DFT results

* α-quartz SiO2 [P3221], Sn on Si's site next to a vacancy of O, charge -1, spin 1/2, about C1 symmetry, nucleus: O with 2 Si at 1.60 to 1.64 Å, 3.5 Å from the atom with the most spin: HSE net p spin on the atom (in its PAW sphere) 0.007 electrons
* monoclinic hafnium oxide, substitutional Mo impurity at the Hf site (Mo_Hf), charge 0, spin 1, about C1 symmetry, nucleus: O with 3 Hf at 2.16 to 2.24 Å and 1 Mo at 2.19 Å, 2.19 Å from the atom with the most spin: HSE net p spin on the atom (in its PAW sphere) -0.002 electrons